DFT (r2SCAN) predicts that PbGe2S6 (Fdd2) (remark: doubtful: this method may have relaxed the cell to another structure than the given one) has a theoretical VBM–CBM gap of 1.5 eV.